Relaxed structures from a DFT study of C on O's site next to Sc on Hf's site in HfO2 (Pca21)

They can include metastable forms and reference structures, such as a clean host or a free molecule. Learned potentials proposed many of the starting structures, and made any amorphous part.

A periodic cell (CHf47O95Sc, charge -1), relaxed in DD-r2SCAN (21.2% exact exchange):
144
Lattice="-5.2256 -10.0338 5.043 -5.2256 5.0169 -10.086 5.2256 -5.0169 -10.086" pbc="T T T"
Hf -0.182 -1.185 -17.65
O -1.404 -4.821 -16.39
O -1.418 0.164 -16.408
O -0.713 -2.169 -15.845
Hf -2.455 -6.178 -15.135
Hf 0.175 -3.839 -15.123
Hf -2.465 -1.175 -15.126
O -3.841 -5.209 -13.877
O -1.223 -4.825 -13.878
O -3.834 -0.197 -13.864
O -1.226 0.191 -13.892
O -4.529 -7.876 -13.331
O -1.902 -7.178 -13.345
O -4.546 -2.853 -13.333
O 0.69 -2.867 -13.303
O -1.922 -2.173 -13.331
Hf -2.77 -8.854 -12.616
Hf -5.413 -6.19 -12.609
Hf -0.173 -6.173 -12.604
Hf -2.797 -3.85 -12.61
Hf 2.442 -3.847 -12.588
Hf -0.176 -1.168 -12.606
Hf -2.749 1.169 -12.612
O -4.005 -10.247 -11.375
O -1.402 -9.845 -11.362
O -4.022 -5.212 -11.351
O -1.408 -4.834 -11.352
O -1.411 0.143 -11.364
O 1.209 -5.224 -11.341
O 3.824 -4.829 -11.34
O -4.013 -0.168 -11.346
O -3.316 -7.872 -10.87
O -5.949 -7.195 -10.837
O -0.695 -7.189 -10.823
O -3.314 -2.853 -10.818
O 1.931 -2.908 -10.752
O -0.699 -2.179 -10.784
O -5.913 -2.15 -10.794
O -3.194 2.165 -10.779
Hf -2.44 -11.183 -10.061
Hf -5.065 -8.89 -10.146
Hf 0.156 -8.877 -10.078
Hf -2.443 -6.216 -10.091
Hf 2.781 -6.188 -10.081
Hf 0.164 -3.857 -10.069
Hf -5.056 -3.844 -10.089
Hf -2.444 -1.173 -10.076
Hf -5.039 1.168 -10.081
O -1.166 -9.905 -8.868
O -3.855 -10.208 -8.832
O -3.788 -5.192 -8.827
O 1.402 -5.227 -8.818
O -6.41 -4.813 -8.816
O -1.209 -4.847 -8.826
O 4.015 -4.836 -8.827
O -3.834 -0.186 -8.825
O -1.272 0.14 -8.772
O -6.422 0.201 -8.826
O -4.534 -7.837 -8.49
O 0.701 -7.879 -8.271
O -1.884 -7.228 -8.347
O 3.315 -7.188 -8.276
O -4.508 -2.825 -8.306
O -7.132 -2.156 -8.257
O -1.899 -2.171 -8.271
O -4.5 2.173 -8.286
O -1.931 -12.198 -8.249
O -7.086 -7.17 -8.223
O 0.681 -2.886 -8.237
Hf -0.18 -11.195 -7.576
Hf 2.437 -8.865 -7.561
Hf -5.261 -6.194 -7.572
Hf -0.2 -6.204 -7.566
Hf 2.433 -3.848 -7.561
Hf -5.386 -1.162 -7.569
Hf -2.763 1.16 -7.559
Hf -2.944 -8.782 -7.481
Hf -7.982 -3.864 -7.548
Hf -2.776 -3.819 -7.546
Hf -0.165 -1.171 -7.531
O -3.973 -10.348 -6.312
O 1.204 -10.231 -6.304
O -1.424 -9.807 -6.314
O -9.254 -5.198 -6.288
O 1.191 -5.229 -6.293
O -6.642 -4.956 -6.291
O -4.056 -4.999 -6.322
O -1.394 -4.806 -6.303
O -4.012 -0.174 -6.305
O -1.386 0.201 -6.277
C -3.833 -7.565 -5.904
O -0.699 -12.178 -5.757
O 1.87 -7.868 -5.761
O -5.336 -7.249 -5.783
O -0.83 -7.225 -5.78
O -5.942 -2.168 -5.78
O -8.52 -2.877 -5.735
O 1.928 -2.873 -5.726
O -3.304 -2.79 -5.727
O -0.688 -2.149 -5.716
O -3.306 2.165 -5.742
Hf -2.454 -11.204 -5.06
Hf 0.135 -8.876 -5.053
Hf 0.146 -13.861 -5.045
Sc -5.055 -9.092 -4.956
Hf -7.728 -6.14 -4.984
Hf -2.475 -6.142 -5.029
Hf -5.072 -3.81 -5.011
Hf 0.174 -3.846 -5.029
Hf -2.432 -1.145 -5.014
O -1.232 -9.847 -3.787
O -9.064 -5.205 -3.792
O -3.85 -5.2 -3.765
O -6.453 -4.825 -3.787
O -3.83 -0.184 -3.776
O -1.198 0.208 -3.763
O -3.819 -10.297 -3.739
O -1.205 -4.769 -3.743
O -7.121 -7.183 -3.266
O -1.909 -12.22 -3.244
O -1.928 -7.154 -3.219
O -4.517 -2.843 -3.213
O 0.726 -2.846 -3.212
O -1.914 -2.136 -3.191
O -4.564 -7.953 -3.035
Hf -2.805 -8.858 -2.513
Hf -5.384 -6.221 -2.508
Hf -0.176 -6.176 -2.514
Hf -2.779 -3.842 -2.5
Hf -0.158 -1.164 -2.514
O -1.395 -9.846 -1.254
O -3.993 -10.246 -1.222
O -4.005 -5.218 -1.249
O -1.394 -4.819 -1.244
O -5.924 -7.168 -0.675
O -3.294 -2.867 -0.69
O -0.66 -2.152 -0.691
O -3.274 -7.894 -0.647
Hf -2.419 -11.206 0.032
Hf -5.037 -8.854 0.01
Hf -2.437 -6.186 0.015
O -3.807 -10.227 1.287
O -3.803 -5.205 1.269
O -4.515 -7.877 1.836

A periodic cell (CHf47O95Sc, charge +3), relaxed in r2SCAN:
144
Lattice="-5.2462 -10.0603 5.0588 -5.2462 5.0301 -10.1176 5.2462 -5.0301 -10.1176" pbc="T T T"
Hf -0.105 -1.045 -17.879
O -1.337 -4.843 -16.462
O -1.31 0.103 -16.498
O -2.67 -2.726 -15.752
Hf -2.425 -6.204 -15.174
Sc -2.637 -0.641 -15.162
Hf 0.29 -4.046 -15.123
C -1.63 -2.796 -14.97
O -3.871 -5.265 -13.895
O -1.24 -4.873 -13.858
O -1.237 0.231 -13.891
O -1.881 -2.242 -13.794
O -3.924 -0.096 -13.819
O -1.932 -7.209 -13.354
O -4.471 -2.852 -13.383
O 0.691 -2.852 -13.377
O -4.555 -7.932 -13.345
Hf -2.772 -8.893 -12.64
Hf -5.441 -6.262 -12.626
Hf -0.174 -6.257 -12.593
Hf -2.862 -3.989 -12.562
Hf 2.452 -3.835 -12.635
Hf -0.106 -1.118 -12.636
Hf -2.812 1.245 -12.581
O -4.033 -10.31 -11.395
O -1.403 -9.866 -11.363
O -4.034 -5.242 -11.379
O 1.203 -5.212 -11.373
O 3.833 -4.803 -11.392
O -1.41 0.173 -11.391
O -1.431 -4.886 -11.344
O -4.036 -0.188 -11.347
O -0.771 -2.223 -10.98
O -3.347 -2.857 -10.879
O -3.317 -7.918 -10.826
O -5.949 -7.218 -10.818
O -0.69 -7.217 -10.79
O 1.904 -2.849 -10.836
O -5.956 -2.176 -10.832
O -3.328 2.18 -10.787
Hf -2.44 -11.242 -10.11
Hf -5.054 -8.896 -10.122
Hf 0.19 -8.904 -10.092
Hf -2.451 -6.238 -10.069
Hf 2.783 -6.19 -10.125
Hf -5.099 -3.861 -10.104
Hf 0.146 -3.854 -10.123
Hf -2.473 -1.165 -10.119
Hf -5.086 1.191 -10.111
O -3.838 -10.251 -8.857
O -3.837 -5.226 -8.856
O 1.407 -5.22 -8.851
O -6.469 -4.834 -8.855
O 4.014 -4.778 -8.912
O -6.47 0.197 -8.867
O -1.232 0.201 -8.873
O -1.204 -9.862 -8.832
O -1.213 -4.836 -8.841
O -3.85 -0.173 -8.845
O -1.913 -12.203 -8.275
O -4.531 -7.89 -8.305
O -7.177 -7.16 -8.264
O -1.898 -7.202 -8.271
O 3.379 -7.16 -8.264
O -4.53 -2.873 -8.308
O 0.715 -2.84 -8.329
O -7.151 -2.16 -8.308
O -1.906 -2.179 -8.339
O -4.576 2.176 -8.255
O 0.78 -7.886 -8.247
Hf 2.545 -8.915 -7.678
Hf -0.149 -11.203 -7.562
Hf -2.784 -8.881 -7.582
Hf -5.404 -6.192 -7.594
Hf -0.158 -6.2 -7.594
Hf -2.781 -3.868 -7.584
Hf -8.038 -3.849 -7.607
Hf 2.434 -3.844 -7.612
Hf -5.397 -1.193 -7.6
Hf -0.177 -1.144 -7.614
Hf -2.799 1.183 -7.598
O -4.038 -10.251 -6.326
O 1.262 -10.029 -6.289
O -1.425 -9.86 -6.297
O -9.26 -5.191 -6.333
O -4.025 -5.238 -6.323
O 1.147 -5.142 -6.347
O -1.419 -4.859 -6.309
O -6.637 -4.803 -6.326
O -3.951 -0.277 -6.335
O -1.399 0.217 -6.333
O -3.295 -7.905 -5.761
O -5.944 -7.191 -5.778
O -3.3 -2.895 -5.752
O -8.585 -2.794 -5.809
O -0.69 -2.148 -5.801
O -3.468 2.192 -5.771
O -0.682 -12.165 -5.744
O -0.57 -7.198 -5.748
O 1.978 -2.953 -5.702
O -5.925 -2.151 -5.748
Hf 0.177 -13.871 -5.104
Hf -2.479 -11.237 -5.052
Hf -7.666 -6.178 -5.078
Hf -5.061 -3.867 -5.059
Hf -2.419 -1.198 -5.067
Hf -5.078 -8.863 -5.047
Hf 0.063 -8.928 -4.958
Hf -2.448 -6.204 -5.048
Hf 0.096 -3.811 -5.021
O -3.851 -10.245 -3.8
O -1.241 -9.888 -3.766
O -9.085 -5.202 -3.838
O -3.837 -5.247 -3.791
O -6.465 -4.836 -3.79
O -1.243 -4.844 -3.778
O -3.842 -0.239 -3.768
O -1.238 0.204 -3.801
O -1.883 -7.238 -3.258
O -1.94 -12.219 -3.23
O -4.552 -7.896 -3.234
O -7.182 -7.183 -3.245
O -4.553 -2.89 -3.215
O 0.691 -2.802 -3.226
O -1.912 -2.176 -3.243
Hf -2.81 -8.895 -2.508
Hf -5.423 -6.201 -2.522
Hf -0.175 -6.201 -2.511
Hf -2.795 -3.864 -2.525
Hf -0.178 -1.132 -2.519
O -4.026 -10.286 -1.263
O -1.409 -9.882 -1.255
O -4.033 -5.233 -1.251
O -1.403 -4.837 -1.261
O -3.342 -7.901 -0.716
O -5.994 -7.217 -0.716
O -3.309 -2.871 -0.687
O -0.688 -2.121 -0.679
Hf -2.466 -11.24 0.016
Hf -5.085 -8.896 0.002
Hf -2.457 -6.221 -0.014
O -3.848 -10.232 1.257
O -3.825 -5.243 1.279
O -4.556 -7.875 1.824

A periodic cell (CHf47O95Sc, charge +2, net moment 1 μB), relaxed in r2SCAN:
144
Lattice="-5.2462 -10.0603 5.0588 -5.2462 5.0301 -10.1176 5.2462 -5.0301 -10.1176" pbc="T T T"
Hf -0.126 -1.051 -17.849
O -1.346 -4.854 -16.452
O -1.324 0.17 -16.511
O -2.83 -2.824 -15.696
Hf -2.419 -6.213 -15.166
Sc -2.595 -0.739 -15.192
Hf 0.244 -4.01 -15.118
C -1.618 -2.699 -15.02
O -3.841 -5.258 -13.893
O -1.207 -4.927 -13.85
O -1.237 0.223 -13.902
O -3.913 -0.121 -13.844
O -1.9 -2.305 -13.694
O 0.693 -2.857 -13.369
O -4.557 -7.924 -13.348
O -1.926 -7.235 -13.35
O -4.519 -2.877 -13.332
Hf -0.136 -1.134 -12.66
Hf -2.781 -8.901 -12.637
Hf -0.166 -6.261 -12.593
Hf -5.427 -6.241 -12.628
Hf -2.825 -3.956 -12.593
Hf 2.453 -3.84 -12.638
Hf -2.813 1.22 -12.607
O -4.045 -10.309 -11.386
O -1.408 -9.87 -11.365
O -4.031 -5.243 -11.373
O 1.209 -5.216 -11.372
O 3.833 -4.813 -11.393
O -4.036 -0.191 -11.353
O -1.415 0.173 -11.395
O -1.425 -4.88 -11.346
O -0.76 -2.211 -10.956
O -3.331 -2.86 -10.869
O -3.319 -7.921 -10.823
O -5.944 -7.199 -10.814
O -0.693 -7.216 -10.78
O 1.912 -2.853 -10.831
O -5.951 -2.166 -10.818
O -3.33 2.173 -10.798
Hf -2.45 -11.245 -10.11
Hf -5.068 -8.893 -10.122
Hf 0.188 -8.904 -10.088
Hf -2.457 -6.231 -10.077
Hf 2.782 -6.189 -10.122
Hf -5.086 -3.859 -10.115
Hf 0.149 -3.851 -10.125
Hf -2.469 -1.167 -10.117
Hf -5.086 1.187 -10.108
O -3.844 -10.254 -8.857
O -3.839 -5.226 -8.851
O 1.404 -5.219 -8.854
O -6.465 -4.829 -8.857
O 4.014 -4.788 -8.913
O -6.474 0.207 -8.853
O -1.226 0.197 -8.87
O -1.21 -9.863 -8.837
O -1.216 -4.832 -8.841
O -3.85 -0.172 -8.845
O -1.917 -12.21 -8.284
O -4.536 -7.892 -8.301
O -7.179 -7.169 -8.274
O -1.905 -7.198 -8.265
O -4.531 -2.87 -8.309
O 0.706 -2.835 -8.332
O -7.158 -2.158 -8.302
O -1.913 -2.173 -8.327
O -4.581 2.179 -8.254
O 0.764 -7.893 -8.232
O 3.363 -7.154 -8.233
Hf -0.151 -11.204 -7.567
Hf -2.788 -8.886 -7.582
Hf 2.529 -8.908 -7.633
Hf -5.41 -6.195 -7.596
Hf -0.159 -6.194 -7.591
Hf -8.036 -3.851 -7.602
Hf -2.785 -3.866 -7.583
Hf 2.435 -3.834 -7.609
Hf -5.401 -1.19 -7.596
Hf -0.177 -1.148 -7.605
Hf -2.809 1.184 -7.587
O 1.156 -5.136 -6.355
O -4.044 -10.258 -6.334
O 1.248 -10.109 -6.299
O -1.415 -9.856 -6.304
O -9.264 -5.202 -6.331
O -4.028 -5.24 -6.322
O -1.42 -4.858 -6.311
O -6.643 -4.819 -6.326
O -3.974 -0.264 -6.327
O -1.407 0.215 -6.329
O -0.687 -12.182 -5.756
O -3.296 -7.908 -5.758
O -5.946 -7.196 -5.776
O -3.305 -2.893 -5.753
O -8.575 -2.82 -5.793
O -5.928 -2.169 -5.761
O -0.697 -2.151 -5.793
O -3.455 2.191 -5.77
O -0.574 -7.192 -5.735
O 1.956 -2.909 -5.729
Hf 0.178 -13.878 -5.099
Hf -2.468 -11.229 -5.058
Hf -5.078 -8.875 -5.054
Hf -7.675 -6.192 -5.075
Hf -5.065 -3.874 -5.059
Hf -2.433 -1.192 -5.064
Hf 0.125 -8.912 -4.972
Hf -2.447 -6.207 -5.048
Hf 0.116 -3.824 -5.031
O -3.841 -10.242 -3.802
O -1.215 -9.874 -3.785
O -9.094 -5.214 -3.827
O -3.838 -5.248 -3.791
O -6.466 -4.847 -3.792
O -1.242 -4.835 -3.781
O -3.838 -0.226 -3.772
O -1.23 0.2 -3.8
O -1.934 -12.208 -3.232
O -4.556 -7.899 -3.236
O -7.186 -7.189 -3.241
O -1.902 -7.216 -3.244
O -4.549 -2.894 -3.223
O 0.69 -2.816 -3.228
O -1.92 -2.171 -3.233
Hf -2.803 -8.888 -2.517
Hf -5.423 -6.206 -2.523
Hf -0.171 -6.199 -2.516
Hf -2.794 -3.867 -2.526
Hf -0.178 -1.142 -2.52
O -4.03 -10.269 -1.265
O -1.409 -9.871 -1.263
O -4.035 -5.229 -1.252
O -1.404 -4.832 -1.256
O -3.339 -7.894 -0.716
O -5.988 -7.214 -0.714
O -3.314 -2.868 -0.685
O -0.694 -2.128 -0.674
Hf -2.462 -11.231 0.009
Hf -5.083 -8.893 0.002
Hf -2.455 -6.214 -0.007
O -3.846 -10.235 1.259
O -3.827 -5.234 1.279
O -4.553 -7.878 1.825

A periodic cell (CHf47O95Sc, charge -1), relaxed in r2SCAN:
144
Lattice="-5.2462 -10.0603 5.0588 -5.2462 5.0301 -10.1176 5.2462 -5.0301 -10.1176" pbc="T T T"
Hf -0.185 -1.188 -17.707
O -1.429 0.167 -16.456
O -1.414 -4.832 -16.44
O -0.715 -2.175 -15.894
Hf -2.464 -6.194 -15.185
Hf 0.177 -3.848 -15.172
Hf -2.475 -1.178 -15.175
O -3.852 -5.225 -13.919
O -1.223 -4.836 -13.92
O -3.844 -0.199 -13.905
O -1.226 0.193 -13.933
O -4.549 -7.896 -13.372
O -1.912 -7.196 -13.385
O -4.566 -2.86 -13.374
O -1.931 -2.179 -13.372
O 0.691 -2.874 -13.344
Hf -2.782 -8.876 -12.657
Hf -5.435 -6.206 -12.651
Hf -2.808 -3.86 -12.652
Hf -2.76 1.174 -12.654
Hf -0.174 -6.188 -12.646
Hf 2.451 -3.856 -12.629
Hf -0.178 -1.171 -12.65
O -4.025 -10.276 -11.408
O -1.413 -9.869 -11.396
O -4.042 -5.227 -11.385
O 1.209 -5.239 -11.374
O -1.417 -4.845 -11.386
O 3.834 -4.84 -11.373
O -4.033 -0.17 -11.379
O -1.42 0.144 -11.399
O -3.327 -7.892 -10.901
O -5.969 -7.214 -10.87
O -0.695 -7.208 -10.857
O -3.325 -2.86 -10.852
O 1.94 -2.915 -10.785
O -5.934 -2.156 -10.827
O -0.699 -2.184 -10.816
O -3.204 2.172 -10.813
Hf -5.085 -8.913 -10.18
Hf -2.449 -11.211 -10.094
Hf 0.158 -8.9 -10.112
Hf -2.45 -6.232 -10.125
Hf 2.793 -6.205 -10.115
Hf -5.075 -3.854 -10.124
Hf 0.166 -3.866 -10.103
Hf -2.453 -1.176 -10.11
Hf -5.058 1.171 -10.114
O -3.866 -10.235 -8.858
O -1.163 -9.933 -8.896
O -3.799 -5.21 -8.854
O -1.21 -4.857 -8.852
O 4.035 -4.847 -8.853
O -3.845 -0.188 -8.85
O -6.442 0.203 -8.852
O 1.412 -5.243 -8.843
O -6.432 -4.822 -8.842
O -1.275 0.143 -8.796
O -4.557 -7.86 -8.512
O -1.894 -7.248 -8.372
O -1.94 -12.231 -8.273
O 0.701 -7.9 -8.296
O -7.117 -7.189 -8.252
O 3.326 -7.208 -8.301
O 0.681 -2.892 -8.262
O -4.528 -2.833 -8.332
O -7.162 -2.162 -8.282
O -1.909 -2.178 -8.296
O -4.519 2.18 -8.311
Hf -0.179 -11.225 -7.603
Hf 2.446 -8.888 -7.587
Hf -5.286 -6.207 -7.601
Hf -0.201 -6.22 -7.592
Hf -8.015 -3.874 -7.573
Hf 2.441 -3.857 -7.587
Hf -2.788 -3.831 -7.572
Hf -5.408 -1.166 -7.595
Hf -0.167 -1.175 -7.556
Hf -2.775 1.162 -7.584
Hf -2.957 -8.804 -7.505
O -3.99 -10.379 -6.332
O 1.205 -10.261 -6.322
O -1.433 -9.829 -6.333
O -9.297 -5.212 -6.306
O 1.19 -5.245 -6.31
O -6.673 -4.971 -6.31
O -4.076 -5.014 -6.341
O -1.403 -4.816 -6.32
O -4.033 -0.177 -6.322
O -1.397 0.204 -6.294
C -3.842 -7.588 -5.92
O -0.701 -12.21 -5.775
O 1.879 -7.888 -5.778
O -5.355 -7.27 -5.806
O -0.83 -7.244 -5.797
O -8.552 -2.884 -5.753
O -5.963 -2.176 -5.798
O -3.318 2.171 -5.758
O 1.937 -2.88 -5.744
O -3.314 -2.798 -5.744
O -0.689 -2.155 -5.733
Hf 0.146 -13.896 -5.063
Hf -2.462 -11.232 -5.08
Hf 0.137 -8.901 -5.071
Sc -5.074 -9.123 -4.977
Hf -7.761 -6.155 -4.998
Hf -2.481 -6.16 -5.046
Hf 0.175 -3.856 -5.047
Hf -5.092 -3.82 -5.028
Hf -2.441 -1.148 -5.031
O -3.83 -10.326 -3.751
O -1.233 -9.872 -3.798
O -9.098 -5.219 -3.801
O -3.861 -5.217 -3.776
O -6.475 -4.835 -3.797
O -1.205 -4.779 -3.753
O -3.84 -0.186 -3.786
O -1.198 0.211 -3.772
O -1.919 -12.252 -3.253
O -7.151 -7.202 -3.275
O -1.935 -7.173 -3.229
O 0.728 -2.853 -3.222
O -4.537 -2.85 -3.222
O -1.923 -2.142 -3.2
O -4.582 -7.971 -3.046
Hf -2.817 -8.88 -2.525
Hf -5.406 -6.237 -2.517
Hf -0.176 -6.192 -2.524
Hf -2.79 -3.853 -2.51
Hf -0.16 -1.167 -2.524
O -1.406 -9.87 -1.257
O -4.025 -5.234 -1.25
O -4.014 -10.274 -1.225
O -1.404 -4.83 -1.246
O -5.947 -7.188 -0.678
O -3.305 -2.873 -0.692
O -0.661 -2.159 -0.693
O -3.286 -7.914 -0.65
Hf -2.429 -11.235 0.028
Hf -5.057 -8.877 0.007
Hf -2.445 -6.203 0.012
O -3.818 -10.255 1.293
O -3.811 -5.22 1.275
O -4.534 -7.896 1.841
